DFT results

corundum-type vanadium sesquioxide(10-11) [R-3c], 7.9-Å-thick slab by hybrid DFT (HSE06) (remark: doubtful: it includes the strain energy of another functional's geometry) → specific surface energy 2.1 J/m^2
In2GaAl3N6 [Pm], neutral N vacancy (site 2 of 6), 24-atom cell by BEEF-vdW → calculated largest gap near EF 1.642 eV, calculated HOMO-LUMO energy gap ΔEHL 0.000 eV
indium tantalate(001) [C2/m], 19.9-Å-thick slab by hybrid DFT (HSE06) → specific surface energy 1.1 J/m^2
Ag2ZnCoTeO6 [C2] by DFT (LDA) → calculated band gap 0.0 eV